Within r²SCAN, CrAlSi (Fdd2) (remark: metallic, and in good metals electrons carry most of the heat) is found to have a B/G of 1.45, a speed of longitudinal sound waves of 8.30 km s⁻¹, a transverse wave speed c_T of 4.98 km s⁻¹, a Debye-averaged speed of sound of 5.50 km s⁻¹, a Debye temperature T_D of 702 K and a κ_L,min of 1.9 W/(m·K).

Within r²SCAN, Ba4N12Te (R-3) (remark: metallic, and in good metals electrons carry most of the heat) is found to have a B/G of 1.67, a speed of longitudinal sound waves of 3.70 km s⁻¹, a transverse wave speed c_T of 2.14 km s⁻¹, a Debye-averaged speed of sound of 2.37 km s⁻¹, a Debye temperature T_D of 260 K and a κ_L,min of 0.60 W/(m·K).

Within r²SCAN, Zr4PdPt3 (Pm) (remark: metallic, and in good metals electrons carry most of the heat) is found to have a B/G of 3.64, a speed of longitudinal sound waves of 4.49 km s⁻¹, a transverse wave speed c_T of 2.01 km s⁻¹, a Debye-averaged speed of sound of 2.27 km s⁻¹, a Debye temperature T_D of 253 K and a κ_L,min of 0.66 W/(m·K).

Within r²SCAN, NbAgZn6 (P4/mmm) (remark: metallic, and in good metals electrons carry most of the heat) is found to have a B/G of 2.61, a speed of longitudinal sound waves of 4.60 km s⁻¹, a transverse wave speed c_T of 2.32 km s⁻¹, a Debye-averaged speed of sound of 2.60 km s⁻¹, a Debye temperature T_D of 314 K and a κ_L,min of 0.85 W/(m·K).

Cs3Na2SnP3 (Cmce) was studied in r²SCAN+rVV10, where its B/G equals 1.78, its speed of longitudinal sound waves equals 3.21 km s⁻¹, its transverse wave speed c_T equals 1.82 km s⁻¹, its Debye-averaged speed of sound equals 2.03 km s⁻¹, its Debye temperature T_D equals 192 K and its κ_L,min equals 0.39 W/(m·K).

Within r²SCAN, Nb5O9 (P-1) (remark: metallic, and in good metals electrons carry most of the heat) is found to have a B/G of 2.52, a speed of longitudinal sound waves of 6.97 km s⁻¹, a transverse wave speed c_T of 3.55 km s⁻¹, a Debye-averaged speed of sound of 3.98 km s⁻¹, a Debye temperature T_D of 520 K and a κ_L,min of 1.5 W/(m·K).

Within r²SCAN+rVV10, C10H10BaO8S2 (C2/c) is found to have a B/G of 2.67, a speed of longitudinal sound waves of 4.17 km s⁻¹, a transverse wave speed c_T of 2.08 km s⁻¹, a Debye-averaged speed of sound of 2.34 km s⁻¹, a Debye temperature T_D of 319 K and a κ_L,min of 0.98 W/(m·K).

Within r²SCAN, Eu8In3 (P-1) (remark: metallic, and in good metals electrons carry most of the heat) is found to have a B/G of 1.68, a speed of longitudinal sound waves of 2.50 km s⁻¹, a transverse wave speed c_T of 1.44 km s⁻¹, a Debye-averaged speed of sound of 1.60 km s⁻¹, a Debye temperature T_D of 145 K and a κ_L,min of 0.28 W/(m·K).

Within r²SCAN, Ta4NbGeB2 (I4/mcm) (remark: metallic, and in good metals electrons carry most of the heat) is found to have a B/G of 1.48, a speed of longitudinal sound waves of 5.91 km s⁻¹, a transverse wave speed c_T of 3.52 km s⁻¹, a Debye-averaged speed of sound of 3.90 km s⁻¹, a Debye temperature T_D of 479 K and a κ_L,min of 1.2 W/(m·K).

gamma-GaSe (R3m) was studied in r²SCAN+rVV10, where its B/G equals 1.57, its speed of longitudinal sound waves equals 3.42 km s⁻¹, its transverse wave speed c_T equals 2.01 km s⁻¹, its Debye-averaged speed of sound equals 2.23 km s⁻¹, its Debye temperature T_D equals 228 K and its κ_L,min equals 0.49 W/(m·K). As measured, GaSe (hexagonal, P63/mmc) has a Debye temperature of 190 K (at 0 K).

MgVRh (P4/nmm) was studied in r²SCAN (remark: metallic, and in good metals electrons carry most of the heat), where its B/G equals 1.58, its speed of longitudinal sound waves equals 5.32 km s⁻¹, its transverse wave speed c_T equals 3.11 km s⁻¹, its Debye-averaged speed of sound equals 3.45 km s⁻¹, its Debye temperature T_D equals 413 K and its κ_L,min equals 1.0 W/(m·K).

Within r²SCAN, CrCo2B4 (Immm) (remark: metallic, and in good metals electrons carry most of the heat) is found to have a B/G of 1.59, a speed of longitudinal sound waves of 9.04 km s⁻¹, a transverse wave speed c_T of 5.29 km s⁻¹, a Debye-averaged speed of sound of 5.86 km s⁻¹, a Debye temperature T_D of 890 K and a κ_L,min of 2.8 W/(m·K).